{"formula": "amorphous multicomponent oxide with In, Ga and Zn cations in a mole ratio of 2:3:1", "case": "O atom (neighbours Ga at 1.91 Å (which has 4 O), Ga at 2.12 Å (4 O), In at 2.15 Å (5 O), In at 2.57 Å (6 O); 2.4 Å from the defect) at an O vacancy (charge 0; the missing O was bonded to 2 In and 2 Ga; nearest metals In at 1.9 Å, Ga at 1.9 Å, Ga at 2.4 Å, In at 2.4 Å and In at 3.6 Å)", "xc": "r²SCAN with a full core hole", "remark": "such values missed their lab check; a learned potential made the glass", "O K-edge onset energy relative to that of the same atom in the defect-free cell [eV]": -0.39, "O K-edge XAS spectral centroid relative to that of the same atom in the absence of the defect [eV]": -0.44}
{"formula": "Ga-Zn-O in the amorphous phase (Ga:Zn at. ratio 5:1)", "case": "O atom (neighbours Ga at 1.91 Å (which has 4 O), Ga at 1.93 Å (4 O), Ga at 2.00 Å (4 O); 2.1 Å from the defect) at an O vacancy (charge +2; the missing O was bonded to 3 Ga; nearest metals Ga at 1.9 Å, Ga at 2.8 Å, Ga at 2.9 Å, Ga at 3.1 Å and Ga at 3.6 Å)", "xc": "r²SCAN with half a core hole", "remark": "such values missed their lab check; a learned potential made the glass; includes a lasting rearrangement of the glass", "O K-edge onset energy relative to that of the same atom in the defect-free cell [eV]": 0.85, "O K-edge XAS spectral centroid relative to that of the same atom in the absence of the defect [eV]": -0.13}
{"formula": "In-Ga-O in the amorphous phase (In:Ga at. ratio 1:1)", "case": "O atom (neighbours Ga at 1.92 Å (which has 6 O), In at 2.03 Å (4 O), In at 2.20 Å (6 O); 3.03 Å from the defect) at an O vacancy (charge 0; the missing O was bonded to 1 In and 2 Ga; nearest metals In at 1.3 Å, Ga at 1.6 Å, In at 3.5 Å, Ga at 3.5 Å and Ga at 3.5 Å)", "xc": "r²SCAN with a full core hole", "remark": "such values missed their lab check; a learned potential made the glass; includes a lasting rearrangement of the glass", "O K-edge onset energy relative to that of the same atom in the defect-free cell [eV]": -1.14, "O K-edge XAS spectral centroid relative to that of the same atom in the absence of the defect [eV]": 0.07}
{"formula": "amorphous InGaZnO4 (cooled at 3 K/ps)", "case": "O atom (of a hydroxyl; neighbours Zn at 2.05 Å (which has 5 O), Zn at 2.08 Å (5 O), In at 2.34 Å (5 O); H at 0.973 Å; 0.97 Å from the defect) at interstitial H (charge +1; as a hydroxyl; nearest metals Zn at 2.5 Å, Zn at 2.6 Å, In at 2.7 Å, Zn at 2.9 Å and Zn at 3.0 Å)", "xc": "LAK with a full core hole on r²SCAN geometries", "remark": "such values missed their lab check; a learned potential made the glass", "O K-edge onset energy relative to that of the same atom in the defect-free cell [eV]": 1.70, "O K-edge XAS spectral centroid relative to that of the same atom in the absence of the defect [eV]": 0.63}
{"formula": "amorphous Ga2O3", "case": "O atom (neighbours Ga at 1.81 Å (which has 4 O), Ga at 1.86 Å (5 O), Ga at 2.08 Å (4 O); 2.18 Å from the defect) at an O vacancy (charge 0; the missing O was bonded to 3 Ga; nearest metals Ga at 1.4 Å, Ga at 1.7 Å, Ga at 2.3 Å, Ga at 3.0 Å and Ga at 3.6 Å)", "xc": "r²SCAN with a full core hole", "remark": "such values missed their lab check; a learned potential made the glass", "O K-edge onset energy relative to that of the same atom in the defect-free cell [eV]": -0.41, "O K-edge XAS spectral centroid relative to that of the same atom in the absence of the defect [eV]": -0.06}
{"formula": "In-Zn-O in the amorphous phase (In:Zn at. ratio 1:2)", "case": "O atom (neighbours Zn at 1.97 Å (which has 4 O), Zn at 2.07 Å (5 O), In at 2.08 Å (5 O), In at 2.29 Å (5 O); 2.93 Å from the defect) at an O vacancy (charge 0; the missing O was bonded to 1 In and 3 Zn; nearest metals Zn at 1.7 Å, Zn at 1.8 Å, In at 2.2 Å, Zn at 2.7 Å and In at 3.0 Å)", "xc": "r²SCAN with half a core hole", "remark": "such values missed their lab check; a learned potential made the glass; it may ionize in a larger cell; includes a lasting rearrangement of the glass", "O K-edge onset energy relative to that of the same atom in the defect-free cell [eV]": -0.27, "O K-edge XAS spectral centroid relative to that of the same atom in the absence of the defect [eV]": 0.12}
{"formula": "amorphous multicomponent oxide with In, Ga and Zn cations in a mole ratio of 2:1:3", "case": "O atom (neighbours Zn at 1.92 Å (which has 4 O), Ga at 2.07 Å (5 O), Zn at 2.24 Å (5 O), In at 2.30 Å (5 O), In at 2.34 Å (5 O); 2.88 Å from the defect) at an O vacancy (charge +2; the missing O was bonded to 3 In and 1 Zn; nearest metals In at 2.3 Å, In at 2.3 Å, In at 2.4 Å, Zn at 2.8 Å and Zn at 3.3 Å)", "xc": "r²SCAN with half a core hole", "remark": "such values missed their lab check; a learned potential made the glass", "O K-edge onset energy relative to that of the same atom in the defect-free cell [eV]": -0.01, "O K-edge XAS spectral centroid relative to that of the same atom in the absence of the defect [eV]": 0.14}
{"formula": "amorphous In-Ga oxide (In:Ga = 2:1)", "case": "O atom (of a hydroxyl; neighbours Ga at 1.86 Å (which has 5 O), In at 2.16 Å (5 O); H at 1.026 Å; 1.03 Å from the defect) at interstitial H (charge +1; as a hydroxyl; nearest metals In at 2.3 Å, Ga at 2.4 Å, Ga at 2.7 Å, In at 3.0 Å and In at 3.2 Å)", "xc": "r²SCAN with half a core hole", "remark": "such values missed their lab check; a learned potential made the glass", "O K-edge onset energy relative to that of the same atom in the defect-free cell [eV]": 1.95, "O K-edge XAS spectral centroid relative to that of the same atom in the absence of the defect [eV]": 1.69}
{"formula": "Ga-Zn-O in the amorphous phase (Ga:Zn at. ratio 2:1)", "case": "O atom (neighbours Ga at 1.83 Å (which has 4 O), Ga at 1.85 Å (4 O), Zn at 1.97 Å (4 O); 3.06 Å from the defect) at an O vacancy (charge +2; the missing O was bonded to 3 Ga; nearest metals Ga at 2.7 Å, Ga at 2.7 Å, Ga at 3.3 Å, Zn at 3.3 Å and Ga at 3.3 Å)", "xc": "r²SCAN with half a core hole", "remark": "such values missed their lab check; a learned potential made the glass", "O K-edge onset energy relative to that of the same atom in the defect-free cell [eV]": -0.15, "O K-edge XAS spectral centroid relative to that of the same atom in the absence of the defect [eV]": -0.01}
{"formula": "In-Zn-O in the amorphous phase (In:Zn at. ratio 5:1)", "case": "O atom (neighbours In at 2.12 Å (which has 5 O), In at 2.19 Å (4 O), In at 2.33 Å (5 O), Zn at 2.37 Å (4 O); 2.43 Å from the defect) at an O vacancy (charge +2; the missing O was bonded to 3 In; nearest metals In at 2.3 Å, In at 2.5 Å, In at 2.8 Å, In at 3.2 Å and In at 3.2 Å)", "xc": "r²SCAN with half a core hole", "remark": "such values missed their lab check; a learned potential made the glass", "O K-edge onset energy relative to that of the same atom in the defect-free cell [eV]": 0.15, "O K-edge XAS spectral centroid relative to that of the same atom in the absence of the defect [eV]": -0.48}
{"formula": "In-Zn-O in the amorphous phase (In:Zn at. ratio 1:5)", "case": "O atom (neighbours Zn at 1.97 Å (which has 4 O), Zn at 1.98 Å (4 O), Zn at 1.99 Å (4 O), In at 2.10 Å (5 O); 3.58 Å from the defect) at an O vacancy (charge +2; the missing O was bonded to 1 In and 2 Zn; nearest metals In at 2.1 Å, Zn at 2.3 Å, Zn at 2.4 Å, Zn at 3.1 Å and Zn at 3.1 Å)", "xc": "LAK with a full core hole on r²SCAN geometries", "remark": "such values missed their lab check; a learned potential made the glass", "O K-edge onset energy relative to that of the same atom in the defect-free cell [eV]": -0.23, "O K-edge XAS spectral centroid relative to that of the same atom in the absence of the defect [eV]": 0.00}
{"formula": "amorphous multicomponent oxide with In, Ga and Zn cations in a mole ratio of 1:4:1", "case": "O atom (of a hydroxyl; neighbours Ga at 1.87 Å (which has 4 O), In at 2.24 Å (6 O), Zn at 2.49 Å (4 O); H at 0.973 Å; 0.97 Å from the defect) at interstitial H (charge +1; as a hydroxyl; nearest metals Ga at 2.3 Å, Ga at 2.6 Å, In at 2.7 Å, Zn at 3.0 Å and Ga at 3.2 Å)", "xc": "LAK with a full core hole on r²SCAN geometries", "remark": "such values missed their lab check; a learned potential made the glass", "O K-edge onset energy relative to that of the same atom in the defect-free cell [eV]": 2.37, "O K-edge XAS spectral centroid relative to that of the same atom in the absence of the defect [eV]": 1.03}